First-principles data

monoclinic ZrO2 [P21/c], vacancy of Zr, charge -1, spin 1/2, about C1 symmetry, nucleus: Zr with 7 O at 2.06 to 2.28 Å, 5.8 Å from the atom with the most spin / HSE (remark: the state is in doubt; the isotropic part lacks core polarization) / b(⁹¹Zr) (axial hf coupling, A∥ = a + 2b): -0.11 MHz